DFT results

ωB97M-V/SMD//B3LYP-D4 predicts that the third intermediate in the aqueous oxidation of the Ge-Si bond of Ge(SiH3)(OH)2-SiH3 (a cluster model of SiGe) by H2O2 (6 further explicit waters, etchant at 1 mol/L, multistep oxidation; at this point: with the bond broken and nothing in its place) has an intrinsic atomic orbital (IAO) charge on the Ge center of 0.41 e and an IAO charge q(Si) of the leaving atom of 1.00 e.